First-principles data

Task: estimate the PBE0-D3(BJ)//ωB97X-D3(BJ) result for gaseous MnBr(CO)4 (name: bromotetracarbonylmanganese) (remark: not checked against measurements).
Answer: adiabatic ionization energy 7.90 eV, electron affinity at the fixed neutral geometry 2.14 eV, AEA 2.49 eV and VDE (anion) 2.73 eV

Q: What does ωB97M-V//ωB97X-D3(BJ) give for gaseous Li(OH) (name: hydroxolithium) (remark: more diffuse functions might bind the anion more)?
A: The energy change of the anion on relaxation from the neutral geometry is -0.02 eV.

Task: estimate the rev-vdW-DF2 result for Ru(C2H5)(CO)* → Ru(CO)* + C2H5* on Ru(10-15) (remark: this method missed its lab check).
Answer: transition-state energy relative to the adsorbed reactant 0.32 eV

Q: What does DD-r2SCAN give for a substitutional Se impurity (SeSi) in elemental silicon (net spin 1 μB at charge +1 and 0 μB at charge 0) (remark: such values missed their lab check)?
A: The lattice relaxation energy in charge state +1, starting from the relaxed structure of charge state 0 is 0.02 eV, the HR factor, q = +1, starting at the q = 0 geometry is 0.52, the effective vibrational energy ħΩ of the charge +1 state along the +1/0 configuration coordinate is 37 meV, the lattice relaxation energy in charge state 0, starting from the relaxed structure of charge state +1 is 0.02 eV, the HR factor, q = 0, starting at the q = +1 geometry is 0.52 and the effective vibrational energy ħΩ of the charge 0 state along the +1/0 configuration coordinate is 37 meV.

Task: estimate the LAK on r2SCAN geometries result for an O atom (neighbours Ga at 1.86 Å (which has 4 O), Ga at 1.93 Å (5 O), Ga at 1.95 Å (3 O); 4.97 Å from the defect) at an O vacancy (charge +1; the missing O was bonded to 1 In and 2 Ga; nearest metals Ga at 1.7 Å, In at 1.9 Å, Ga at 2.3 Å, In at 2.7 Å and Ga at 3.5 Å) in non-crystalline In-Ga oxide of metal composition In:Ga = 1:2 (remark: not checked against measurements; a learned potential made the glass; this form is never the stable one in HSE06).
Answer: ¹⁷O a_iso -69.6 MHz, smallest-magnitude principal value of the ¹⁷O hyperfine tensor -59.0 MHz, ¹⁷O hyperfine coupling Ayy (intermediate-magnitude principal value) -59.1 MHz and largest-magnitude ¹⁷O A-tensor principal component -90.7 MHz

Task: estimate the PBE0-D3(BJ)//ωB97X-D3(BJ) result for the gas-phase reaction HfCpCl3 + SiF(OH)(OSiH3)2 → Hf(OSiF(OSiH3)2)CpCl2 + HCl (second reactant: a molecular model of a silanol beside a fluoride; surface modeled: silica) (remark: not checked against measurements; the saddle lies below the separated products).
Answer: 298 K activation enthalpy for the singlet channel measured from the separated-reactant asymptote -9.7 kJ/mol

Q: What does rev-vdW-DF2//r2SCAN+rVV10 give for HfCl4 adsorbed on a full inhibitor layer of butylamine (bound by BuNH2 → C4H11N*; 1.7 per nm²) on amorphous Si3N4 with 4.3 NH2 and 4.3 NH per nm² (1.16 nm² cell) (remark: not checked against measurements; one patch of a glass that a learned potential made; the slab has a lower form)?
A: The molecular ΔE_ads (negative for binding) is -2.09 eV.

Task: estimate the ωB97M-V without VV10//ωB97X-D3(BJ) result for gaseous MoCl(CO)4 (name: tetracarbonylchloromolybdenum).
Answer: electric dipole moment 2.07 D

Q: What does HSE06 give for vacant O site near the boundary between non-crystalline HfO2 and non-crystalline InGaZn4O7 (0.1 Å into the amorphous InGaZn4O7 from interface 2, total charge +2, reaction: H in the O vacancy + H on a nearby anion → the vacancy + H2) (remark: one path at one site in one model; not checked against measurements)?
A: The forward energy barrier is 1.05 eV, the back-reaction barrier, Eb,rev is 0.08 eV and the energy of the final state relative to the initial state is 0.97 eV.

Q: What does transition-state theory on r2SCAN+rVV10 give for the reaction Ru(tmm)(CO)3 → Ru(tmm)(CO)2* + CO* (Ru(tmm)(CO)3 = tricarbonyl(trimethylenemethane)ruthenium) at a full inhibitor layer of 1-hexyne (bound by BuCCH → C6H9* + ½ H2; 5.6 per nm²), less one molecule per cell, on pristine TiN(100) (1.78 nm² cell, gas at 10 Pa) (remark: not checked against measurements; a higher saddle may lie on the way; no saddle was found; the product can fall back, so it assumes a further step that takes 1 s; the products lie above the transition state; with estimated vibrations)?
A: The log10 of the net rate per site in s⁻¹ at 150 °C, ignoring competing reactions is -11.8, the log10 of the net rate per site in s⁻¹ at 250 °C, ignoring competing reactions is -12.1 and the log10 of the net rate per site in s⁻¹ at 350 °C, ignoring competing reactions is -12.3.

Q: What does PBE0-D3(BJ)//ωB97X-D3(BJ) give for the gas-phase ion-pair formation e⁻ + PhPO3H2 → C6H6O3P⁺ (SMILES [O]P(=O)(O)c1ccccc1) + H⁻ + e⁻ (parent molecule: phenylphosphonic acid) (remark: not checked against measurements; a ground state's spin is unsure)?
A: The thermochemical threshold Eth(0 K) is 13.64 eV.

Q: What does CCSD(T)//PBE0-D3(BJ) give for the gas-phase reaction CoCl2(tmeda) + HF → CoFCl(tmeda) + HCl (tmeda: tetramethylethylenediamine) (remark: not checked against measurements)?
A: The ΔH_rxn at 298 K is 49.4 kJ/mol.

Q: What does r2SCAN+rVV10 give for a loss peak (mostly the scissor of NH2 bonded to Si) in the infrared difference spectrum (after less before, reacting groups only, field normal to the surface, 20 cm-1 line width) of the step N-H* + SiMe3(NMe2) → N-SiMe3* + HNMe2 on α-cristobalite SiO2(101) with a surface NH2 density of 4.9 nm⁻² (1.6 nm² cell) (remark: such values missed their lab check in r2SCAN+rVV10; one of several forms of this termination; the product may have lower forms)?
A: The harmonic vibrational wavenumber ν̃ is 1562 cm⁻¹.

Q: What does harmonic transition-state theory on RPBE//rev-vdW-DF2 give for the step from cyclo[CCCH2CH2CCHCH2CH2]* and O* (initial state) to cyclo[CCCH2CH2CHCCH2CH]* and OH* (final state) on the Ir(211) facet (remark: the barrier may be too low, as DFT didn't follow the whole path)?
A: The log10 k_fwd (s⁻¹ per site, unit coverages) at 200 °C is -12.9, the log10 k_fwd (s⁻¹ per site, unit coverages) at 300 °C is -8.3, the log10 k_fwd (s⁻¹ per site, unit coverages) at 400 °C is -5.1 and the log10(k_rev/s⁻¹) at 300 °C, per site at unit coverages is -7.5.

Task: estimate the RPBE ΔSCF on r2SCAN+rVV10 geometries result for a Si atom (bonded to 3 H and Cl, and to 2 Cu of the surface) of intact adsorbed SiH3Cl on Cu(111) (clean surface) (coverage 1.14 per nm²) (remark: its lab check passed, but had no case like this; at best metastable, as a reacted form is lower).
Answer: EB(Si 2p3/2) (EF = 0, calibrated to one experimental line) 100.78 eV

Task: estimate the PBEsol (partly with r2SCAN force constants) + T-matrix and Boltzmann transport result for Ag on C's site in 4H-SiC [P63mc] (4H polytype, hexagonal (h) C site, charge +3, no free-carrier scattering, 1e20 defects/cm³, averaged over directions) (remark: the same calculation in r2SCAN missed its lab check on dopants that give free carriers; the defect's scattering is probably a little low; from a small supercell, whose images affect the defect strongly).
Answer: lattice thermal conductivity suppression (1 − κL/κL,0) at 300 K 67 % and excess thermal resistivity at 300 K 4.7 m K/kW